First-principles data

formula	symmetry	system	functional	remark	ΔE_sub [eV]
Cu₂HgSnS₂Se₂	C2	P incorporated on the S sublattice, 1 in 8	r2SCAN	-	0.95
CoAgAl₂	P3̄m1	Hg incorporated on the Al sublattice, 1 in 18	r2SCAN	doubtful	1.28